Computed values

compound; symmetry; method; remark; E_mix (ref. HfAu4Hg and HfLi4Hg, both C2/m) [meV per atom]
HfLiAu3Hg; Cm; vdW-DF-cx; doubtful: it includes the strain energy of another functional's geometry; -132.8
HfLi2Au2Hg; Cm; r2SCAN; doubtful: the cell and its end members may not have kept one structure; -239.7